According to transition-state theory on optB88-vdW//r2SCAN+rVV10, the reaction O-H* + SnCl4 → O-SnCl3* + HCl on SiOCH, modeled as methylated amorphous SiO$_{2}$ with 2.8 Si-CH$_{3}$ and 1.4 OH per nm² (1.45 nm² supercell, gas pressure 10 Pa) (remark: r2SCAN+rVV10 missed its lab check on sticking probabilities; one patch of a glass that a learned potential made; the slab may have a lower form) has a log10 of the net rate per site in s⁻¹, ignoring competing reactions (150 °C) of -1.1, a log10 of the net rate per site in s⁻¹, ignoring competing reactions (250 °C) of -1.0, a log10 of the net rate per site in s⁻¹, ignoring competing reactions (350 °C) of -0.9 and a log10 of the net rate per site in s⁻¹, ignoring competing reactions (450 °C) of -0.8.